Calculations on H at the Ru(0001)/TiN(111) coincidence interface with N-terminated TiN (area per solute 1.01 nm², supercell with 16:13 surface cells, rotation angle 13.9°, in-plane strains in TiN of 0.3% and 0.3%) with r²SCAN (remark: this method missed its lab check; an idealized interface, with no sites tried inside the TiN) yield a Rice-Wang change in the work of separation per solute atom (negative if embrittling) (solute on the TiN fracture surface) of -1.65 eV and a change in the work of separation per area (solute on the TiN fracture surface) of -0.26 J/m².